Simulation summary

We ran detailed balance with unit sticking on optB88-vdW//rev-vdW-DF2 on SiBr₂(ads) on Mo(111) (remark: the same calculation in rev-vdW-DF2 missed its lab check on binding energies) and found that its log10 of the desorption rate constant in s⁻¹ at 200 °C is -21.7, its log10 of the desorption rate constant in s⁻¹ at 300 °C is -15.0 and its log10 of the desorption rate constant in s⁻¹ at 400 °C is -10.4.
When SiCl2I2 adsorbed on Si-terminated C49-TiSi2(021) (axes a < c < b) is calculated with detailed balance with unit sticking on r2SCAN+rVV10//rev-vdW-DF2 (remark: the same calculation in rev-vdW-DF2 missed its lab check on binding energies), the log10 of the desorption rate constant in s⁻¹ at 200 °C is 12.1, the log10 of the desorption rate constant in s⁻¹ at 300 °C is 12.9 and the log10 of the desorption rate constant in s⁻¹ at 400 °C is 13.3.
We ran detailed balance with unit sticking on r2SCAN+rVV10//rev-vdW-DF2 on AlCp adsorbed on Al-terminated θ-CuAl2(001) (remark: the same calculation in rev-vdW-DF2 missed its lab check on binding energies) and found that its log10 of the desorption rate constant in s⁻¹ at 200 °C is 0.1, its log10 of the desorption rate constant in s⁻¹ at 300 °C is 2.8 and its log10 of the desorption rate constant in s⁻¹ at 400 °C is 4.7.
When BH2OC(CF3)(CHC(CF3)(O)) adsorbed on Rh(211) is calculated with detailed balance with unit sticking on r2SCAN+rVV10//rev-vdW-DF2 (remark: the same calculation in rev-vdW-DF2 missed its lab check on binding energies; the slab's lower magnetic state isn't used), the log10 of the desorption rate constant in s⁻¹ at 200 °C is -21.9, the log10 of the desorption rate constant in s⁻¹ at 300 °C is -14.9 and the log10 of the desorption rate constant in s⁻¹ at 400 °C is -9.9.
When HI(ads) on Ru(0001) is calculated with detailed balance with unit sticking on RPBE//rev-vdW-DF2 (remark: the same calculation in rev-vdW-DF2 missed its lab check on binding energies; some starts fell apart, so it may be short-lived), the log10 of the desorption rate constant in s⁻¹ at 200 °C is 13.2, the log10 of the desorption rate constant in s⁻¹ at 300 °C is 13.3 and the log10 of the desorption rate constant in s⁻¹ at 400 °C is 13.5.
When Al(N(CH3)2)2Cp adsorbed on Al-terminated γ-TiAl(110) is calculated with detailed balance with unit sticking on r2SCAN+rVV10//rev-vdW-DF2 (remark: the same calculation in rev-vdW-DF2 missed its lab check on binding energies; the slab's lower magnetic state isn't used), the log10 of the desorption rate constant in s⁻¹ at 200 °C is -7.7, the log10 of the desorption rate constant in s⁻¹ at 300 °C is -2.7 and the log10 of the desorption rate constant in s⁻¹ at 400 °C is 0.7.
When Al(C2H5)2F adsorbed on Al-terminated Al3Ta(110) is calculated with detailed balance with unit sticking on RPBE//rev-vdW-DF2 (remark: the same calculation in rev-vdW-DF2 missed its lab check on binding energies), the log10 of the desorption rate constant in s⁻¹ at 200 °C is 12.1, the log10 of the desorption rate constant in s⁻¹ at 300 °C is 13.2 and the log10 of the desorption rate constant in s⁻¹ at 400 °C is 14.0.
We ran detailed balance with unit sticking on r2SCAN+rVV10//rev-vdW-DF2 on O₂(ads) on Pt(111) (remark: the same calculation in rev-vdW-DF2 missed its lab check on binding energies) and found that its log10 of the desorption rate constant in s⁻¹ at 200 °C is 7.3, its log10 of the desorption rate constant in s⁻¹ at 300 °C is 8.9 and its log10 of the desorption rate constant in s⁻¹ at 400 °C is 10.1.
We ran detailed balance with unit sticking on r2SCAN+rVV10//rev-vdW-DF2 on Al(CH3)I2 adsorbed on Al-terminated Al3Ti(110) (remark: the same calculation in rev-vdW-DF2 missed its lab check on binding energies; some starts fell apart, so it may be short-lived) and found that its log10 of the desorption rate constant in s⁻¹ at 200 °C is -4.1, its log10 of the desorption rate constant in s⁻¹ at 300 °C is -0.4 and its log10 of the desorption rate constant in s⁻¹ at 400 °C is 2.1.
We ran detailed balance with unit sticking on RPBE//rev-vdW-DF2 on O₂/δ-Ni₂Si(100) (Ni-terminated, axes b < a < c) (remark: the same calculation in rev-vdW-DF2 missed its lab check on binding energies; some starts fell apart, so it may be short-lived) and found that its log10 of the desorption rate constant in s⁻¹ at 200 °C is 4.5, its log10 of the desorption rate constant in s⁻¹ at 300 °C is 6.5 and its log10 of the desorption rate constant in s⁻¹ at 400 °C is 7.9.
We ran detailed balance with unit sticking on optB88-vdW//rev-vdW-DF2 on AlH₂Cl on the mixed aluminum/scandium-terminated Al₃Sc (111) surface (remark: the same calculation in rev-vdW-DF2 missed its lab check on binding energies; some starts fell apart, so it may be short-lived) and found that its log10 of the desorption rate constant in s⁻¹ at 200 °C is -0.7, its log10 of the desorption rate constant in s⁻¹ at 300 °C is 2.3 and its log10 of the desorption rate constant in s⁻¹ at 400 °C is 4.4.
When SiF₂ on the mixed cobalt/silicon-terminated CoSi (100) surface is calculated with detailed balance with unit sticking on optB88-vdW//rev-vdW-DF2 (remark: the same calculation in rev-vdW-DF2 missed its lab check on binding energies), the log10 of the desorption rate constant in s⁻¹ at 200 °C is -5.2, the log10 of the desorption rate constant in s⁻¹ at 300 °C is -1.5 and the log10 of the desorption rate constant in s⁻¹ at 400 °C is 1.1.
We ran detailed balance with unit sticking on rev-vdW-DF2 on Si(CH3)3(N(C(CH3)(NCH(CH3)2))(CH(CH3)2)) adsorbed on Co(0001) (remark: this method missed its lab check on binding energies) and found that its log10 of the desorption rate constant in s⁻¹ at 200 °C is 8.4, its log10 of the desorption rate constant in s⁻¹ at 300 °C is 10.1 and its log10 of the desorption rate constant in s⁻¹ at 400 °C is 11.3.
When Mo((CH3)3CN)2(N(CH3)2)2 adsorbed on Mo/N-terminated β-Mo2N(001) is calculated with detailed balance with unit sticking on optB88-vdW//rev-vdW-DF2 (remark: the same calculation in rev-vdW-DF2 missed its lab check on binding energies), the log10 of the desorption rate constant in s⁻¹ at 200 °C is -34.4, the log10 of the desorption rate constant in s⁻¹ at 300 °C is -24.1 and the log10 of the desorption rate constant in s⁻¹ at 400 °C is -16.9.
When cod adsorbed on Al/Ir-terminated IrAl(110) (cod: 1,5-cyclooctadiene) is calculated with detailed balance with unit sticking on r2SCAN+rVV10//rev-vdW-DF2 (remark: the same calculation in rev-vdW-DF2 missed its lab check on binding energies), the log10 of the desorption rate constant in s⁻¹ at 200 °C is -4.2, the log10 of the desorption rate constant in s⁻¹ at 300 °C is -0.2 and the log10 of the desorption rate constant in s⁻¹ at 400 °C is 2.6.
When BH₂F(ads) on W(110) is calculated with detailed balance with unit sticking on optB88-vdW//rev-vdW-DF2 (remark: the same calculation in rev-vdW-DF2 missed its lab check on binding energies), the log10 of the desorption rate constant in s⁻¹ at 200 °C is -4.8, the log10 of the desorption rate constant in s⁻¹ at 300 °C is -1.0 and the log10 of the desorption rate constant in s⁻¹ at 400 °C is 1.6.